Computed values

| formula | case | method | remark | ΔE_mix vs. isostructural 2D ZrTe5 and 2D SnTe5 [meV/atom] |
|---|---|---|---|---|
| ZrSnTe10 | 2D sheet | DFT (PBEsol) | doubtful: it includes the strain energy of another functional's geometry | -3.155 |